According to r²SCAN+rVV10, NaLiI2 (sodium lithium iodide) in Pna2_1 has a lowest optical vibration at Γ of 21 cm⁻¹ and a highest vibration at Γ, with the longitudinal shift of 319 cm⁻¹.
According to r²SCAN+rVV10, Mg2PbP2 (magnesium lead phosphide) in P-3m1 has a lowest optical vibration at Γ of 61 cm⁻¹, a highest vibration at Γ, with the longitudinal shift of 367 cm⁻¹ and a mean frequency of the polar vibrations of 73 cm⁻¹.
According to r²SCAN+rVV10, Cs2PdCl4 in P4/mmm has a lowest optical vibration at Γ of 59 cm⁻¹ and a highest vibration at Γ, with the longitudinal shift of 326 cm⁻¹.
At the r²SCAN+rVV10 level, Th3N4 in R-3m shows a lowest optical vibration at Γ of 64 cm⁻¹, a highest vibration at Γ, with the longitudinal shift of 633 cm⁻¹ and a mean frequency of the polar vibrations of 206 cm⁻¹.
According to GGA-PBEsol, LiSrFe4P4 (lithium strontium iron phosphide) in P4/mmm has a lowest optical vibration at Γ of 83 cm⁻¹, a highest vibration at Γ, without the longitudinal shift of 483 cm⁻¹ and a root-mean-square frequency of the vibrations of 304 cm⁻¹.
At the r²SCAN+rVV10 level, Sn2TeI2 in R-3m shows a lowest optical vibration at Γ of 40 cm⁻¹, a highest vibration at Γ, with the longitudinal shift of 144 cm⁻¹ and a mean frequency of the polar vibrations of 41 cm⁻¹.
At the GGA-PBEsol level, Ni3CdBiS2 (nickel cadmium bismuth sulfide) in R-3m shows a lowest optical vibration at Γ of 62 cm⁻¹ and a highest vibration at Γ, without the longitudinal shift of 397 cm⁻¹.
At the r²SCAN+rVV10 level, Bi4HgSe7 (bismuth mercury selenide) in C2/m shows a lowest optical vibration at Γ of -5 cm⁻¹ and a highest vibration at Γ, with the longitudinal shift of 219 cm⁻¹.
According to r²SCAN+rVV10, NaBi3O4Cl2 in Amm2 has a lowest optical vibration at Γ of 79 cm⁻¹ and a highest vibration at Γ, with the longitudinal shift of 588 cm⁻¹.
According to r²SCAN+rVV10, Br3GeRb in Pna2_1 has a lowest optical vibration at Γ of 27 cm⁻¹, a highest vibration at Γ, with the longitudinal shift of 217 cm⁻¹ and a mean frequency of the polar vibrations of 74 cm⁻¹.
According to r²SCAN+rVV10, Ga2S2Te in I4_1md has a lowest optical vibration at Γ of 55 cm⁻¹ and a highest vibration at Γ, with the longitudinal shift of 392 cm⁻¹.
At the r²SCAN+rVV10 level, SrSc2Se4 (strontium scandium selenide) in P2/m shows a lowest optical vibration at Γ of 71 cm⁻¹ and a highest vibration at Γ, with the longitudinal shift of 315 cm⁻¹.
At the r²SCAN+rVV10 level, Ca3BiF4 (calcium bismuth fluoride) in P4/mmm shows a lowest optical vibration at Γ of 73 cm⁻¹ and a highest vibration at Γ, without the longitudinal shift of 428 cm⁻¹.
At the r²SCAN+rVV10 level, CaCl2O4 in C2/m shows a lowest optical vibration at Γ of -97 cm⁻¹ and a highest vibration at Γ, with the longitudinal shift of 922 cm⁻¹.
At the r²SCAN+rVV10 level, Se3SiTl2 in P-1 shows a lowest optical vibration at Γ of 27 cm⁻¹ and a highest vibration at Γ, with the longitudinal shift of 468 cm⁻¹.
According to r²SCAN+rVV10, Na2InAlS4 (sodium indium aluminum sulfide) in I-4 has a lowest optical vibration at Γ of 93 cm⁻¹, a highest vibration at Γ, with the longitudinal shift of 492 cm⁻¹ and a mean frequency of the polar vibrations of 180 cm⁻¹.
According to r²SCAN+rVV10, chalcopyrite As2CdSi in I-42d has a lowest optical vibration at Γ of 49 cm⁻¹ and a highest vibration at Γ, with the longitudinal shift of 404 cm⁻¹.
According to r²SCAN+rVV10, Ag2MgI4 (silver magnesium iodide) in I-42m has a lowest optical vibration at Γ of 32 cm⁻¹, a highest vibration at Γ, with the longitudinal shift of 274 cm⁻¹ and a mean frequency of the polar vibrations of 68 cm⁻¹.
According to r2SCAN meta-GGA, BBeNaO3 in P6_3/m has a lowest optical vibration at Γ of 106 cm⁻¹ and a highest vibration at Γ, without the longitudinal shift of 1269 cm⁻¹.
According to r²SCAN+rVV10, KAuTe (potassium gold telluride) in Cmcm has a lowest optical vibration at Γ of -19 cm⁻¹ and a highest vibration at Γ, with the longitudinal shift of 199 cm⁻¹.
According to r²SCAN+rVV10, BrFSn in Cmce has a lowest optical vibration at Γ of 26 cm⁻¹, a highest vibration at Γ, with the longitudinal shift of 418 cm⁻¹ and a least principal static permittivity of 14.62.
According to r²SCAN+rVV10, VSbO4 in C2/c has a lowest optical vibration at Γ of -67 cm⁻¹ and a highest vibration at Γ, with the longitudinal shift of 990 cm⁻¹.
At the r²SCAN+rVV10 level, Li2HgBr4 (lithium mercury bromide) in Pmn2_1 shows a lowest optical vibration at Γ of 23 cm⁻¹, a highest vibration at Γ, with the longitudinal shift of 371 cm⁻¹ and a mean frequency of the polar vibrations of 67 cm⁻¹.
At the r2SCAN meta-GGA level, intermetallic CaYIr4 in F-43m shows a lowest optical vibration at Γ of 68 cm⁻¹ and a highest vibration at Γ, without the longitudinal shift of 227 cm⁻¹.